Calculated properties

* methylated amorphous SiO$_2$ with 2.8 Si-CH$_3$/nm² and 1.4 OH/nm² (model of SiOCH), bis(2,4-dimethylpentadienyl)ruthenium adsorbed, 1.45 nm² cell, gas at 10 Pa: transition-state theory on HSE06-D3(BJ)//r2SCAN+rVV10 (remark: not checked against measurements; one patch of a glass that a learned potential made; the slab may have a lower form) log10 θ$_{mol}$,eq (fractional, non-reactive) at 250 °C -5.4
* m-zirconia, Mg dopant on a Zr site, charge -2, no free-carrier scattering, 1e20 defects/cm³, averaged over directions: r2SCAN + T-matrix and Boltzmann transport (remark: this method missed its lab check on dopants that give free carriers; the defect's scattering is probably a little low; the host's anharmonic force constants fit less well than usual) 200 K lattice thermal conductivity 13.5 W/m·K, 400 K lattice thermal conductivity 7.16 W/m·K, 600 K lattice thermal conductivity 5.11 W/m·K